DFT results

EAM (force field) gives Ta2MoCo9 in P-3m1 a bulk modulus of 196 GPa.
MACE-MPA-0 (machine-learned potential) gives Sc5CoAg4 in P4/mmm a bulk modulus of 75 GPa.